| Compound | Space group | System | Functional | Remark | Result |
|---|---|---|---|---|---|
| LaSeO₃F | P1̄ | uniaxial strain ε = -1.5% along [001] | G0W0+BSE | doubtful | lowest direct exciton binding energy 1.647 eV; lowest bright exciton energy 5.363 eV; index of refraction at 589 nm (excitons included) 1.727 |
| LaYCu₄ | F4̄3m | - | SevenNet-0 (machine-learned potential) | without LO-TO splitting | top zone-centre optical mode 161 cm-1 |